First-principles data

* isolated Au adatom on Cu(110) under 3% biaxial tensile strain: r2SCAN+rVV10 minimum adatom–Cu distance in the ground-state adsorption geometry 2.49 Å, adatom z coordinate at its ground-state site, with the clean surface's topmost atom at z = 0 1.29 Å, net Bader charge at the lowest-energy adsorption site -0.43 e, abs(ms) of the adatom from Hirshfeld partitioning, lowest-energy adsorption site 0.00 μB